DFT results

According to r2SCAN+rVV10, the reaction SiH4(g) → SiH3* + H* (dissociative adsorption) at two neighbouring atoms of a step's edge (bare Si and bare Si) on stepped Si(001)-(2×1) with nonrebonded SB steps, H-terminated except at the reaction site (4.73 nm² supercell) has a bond distance of the new Si-Si bond in the product state of 2.35 Å and a H-Si internuclear distance across the new bond in the optimized product structure of 1.50 Å.